DFT results

Within DFT-LDA, monoclinic LiCu2TaSe2S2 (No. 3) (remark: doubtful) is found to have a mean electron effective mass of 0.94 electron masses.
Within DFT (PBEsol), Pt substituting for Zn (site 1 of 3) in 6H-ZnS (P63mc) (4.17% Pt) (remark: doubtful) is found to have a net spin moment of the cell of 0.222 μB and a largest spin moment on one atom of 0.087 μB.
Within HSE06 hybrid DFT, rhombohedral Fe25Ir2 (No. 160) (far pair) is found to have a density of states within about 0.4 eV of the Fermi level of 0.499 states/eV per atom, a spin polarisation near the Fermi level of -52.96 % and a largest spin moment on one atom of 3.013 μB.
tetragonal YZrGe (No. 139) was studied in MACE-MPA-0 (machine-learned potential), where its lowest optical phonon at the zone centre (negative if imaginary) equals 80.79 cm⁻¹.
An As dopant on a Te site (site 3 of 3) in triclinic ordered MoS0.5Se0.75Te0.75 (No. 1) (1 in 6) was studied in r2SCAN+D3(BJ), where its substitution energy equals 0.73 eV.
Within PBEsol+SOC, the (110) surface of tetragonal CoNiCu3Al5 (No. 99) (6.2 Å film) is found to have a largest spin moment on one atom of 0.510 μB and a largest orbital moment on one atom, in size of 0.031 μB.
Within mBEEF, a neutral Y monovacancy (site 2 of 3) in rhombohedral Y5Zr3N8 (No. 166) (32-atom cell, from the pure elements) (remark: doubtful: it includes the strain energy of another functional's geometry) is found to have a formation energy of 4.21 eV.
Within DFT-LDA, a Ni dopant on a Ga site in monoclinic ordered In0.6Ga0.4P0.4Sb0.6 (No. 5) (1 in 6) (remark: doubtful: it includes the strain energy of another functional's geometry) is found to have a substitution energy of 1.46 eV.
tetragonal Nb2VC2 (No. 127) was studied in r2SCAN meta-GGA, where its elastic Debye temperature equals 667.8 K.
A Ga dopant on a Cu site in triclinic CuPbF6 (No. 2) (1 in 4) was studied in PBEsol+U, where its net spin moment of the cell equals 2.074 μB and its largest spin moment on one atom equals 0.779 μB.
Within r2SCAN meta-GGA, the (110) surface of Ti3Cu2Ga (P4/mmm) (7.9 Å film) is found to have a work function of 3.99 eV.
Within r2SCAN+rVV10, a neutral Sn vacancy (next to 1 Ag, 2 Au and 3 Ni) in Ni2AuAgSn4 (C2/m) (32-atom cell, from the pure elements) is found to have a formation energy of 2.29 eV.
Sb substituting for Se (site 1 of 5) in a sheet of Hf3TiS3Se5 (1 in 15) was studied in HSE06 hybrid DFT (remark: doubtful), where its work function equals 5.75 eV.
Within r2SCAN meta-GGA, an Al dopant on a Si site (site 3 of 4) in tetragonal ordered Sn0.0625Si0.4375Ge0.5 (No. 115) (1 in 14) is found to have a substitution energy of 0.17 eV.
Within r2SCAN+D3(BJ)-ATM+SOC, the (110) surface of tetragonal Ta3VW4 (No. 123) (4.5 Å film) is found to have a work function of 4.72 eV.
A neutral Al-on-Si antisite in orthorhombic AlSi2O6 (No. 21) (36-atom cell, from the pure elements) was studied in BLYP (remark: doubtful: it includes the strain energy of another functional's geometry), where its formation energy equals 1.69 eV.
Within DFT (PBEsol), a neutral Y-on-vanadium antisite in tetragonal YV2Pd9 (No. 123) (24-atom cell) (remark: doubtful: the cell, or its vacuum, may be too small for this result) is found to have a mean outward shift of the defect site's first shell of neighbours of 0.069 Å.
A sheet of NbVS5 (P21/m) (2 layers) was studied in HSE12s+SOC, where its computed band gap equals 0.00 eV.
Within HSE06 hybrid DFT, hexagonal In2AlN3 (No. 186) is found to have a computed widest gap near the Fermi level of 1.552 eV and a computed gap between filled and empty levels of 1.552 eV.
Within r2SCAN meta-GGA, Mo2SSeTe2 (C2/m) (remark: doubtful: it includes the strain energy of another functional's geometry) is found to have a formation energy of -0.52 eV per atom.
The (10-11) surface of trigonal RhPt2Ga2 (No. 164) (8.8 Å film) was studied in HSE06 hybrid DFT, where its density of states within about 0.2 eV of the Fermi level equals 0.322 states/eV per atom.
An Ag dopant on a Zn site in tetragonal ordered Mg0.5Cd0.25Zn0.25O (No. 115) (1 in 8) was studied in HSE06 hybrid DFT (remark: doubtful), where its computed widest gap near the Fermi level equals 1.404 eV.
The (100) surface of KCaBrI2 (P21/m) (17.5 Å film) was studied in r2SCAN meta-GGA, where its ionization potential equals 6.62 eV.
Zr substituting for Y (10-fold site) in Y2NiGe6 (Pm) (1 in 8) was studied in DFT (PBEsol), where its substitution energy equals 0.43 eV.